Computed values

With r²SCAN+rVV10, we obtain for P42/nmc tetragonal HfO2 containing 6.25% silicon on the metal sites (ε_xx = ε_yy = +2% referred to the polar phase's (111) plane, this phase's own lowest-energy orientation, one SQS realization, Hf30Si2O64) (remark: the tetragonal cell is distorted, and is tetragonal only on average) a mean Z* of Si of 3.80 e, a mean Z* of Hf of 5.18 e and a mean Z* of O of -2.55 e.

With r²SCAN+rVV10, we obtain for monoclinic Hf0.5Zr0.5O2, space group P21/c, with Si substituted on 6.25% of the cation sublattice (ε_xx = ε_yy = +3% referred to the polar phase's (001) plane, this phase's own lowest-energy orientation, one SQS realization, Hf15Zr15Si2O64) a mean Z* of Si of 3.85 e, a mean Z* of Hf of 5.14 e, a mean Z* of Zr of 5.20 e and a mean Z* of O of -2.54 e.

With r²SCAN+rVV10, we obtain for P42/nmc tetragonal ZrO2 containing 6.25% silicon on the metal sites (ε_xx = ε_yy = -3% referred to the polar phase's (111) plane, this phase's own lowest-energy orientation, one SQS realization, Zr30Si2O64) (remark: the tetragonal cell is distorted, and is tetragonal only on average) a mean Z* of Si of 3.91 e, a mean Z* of Zr of 5.35 e and a mean Z* of O of -2.63 e.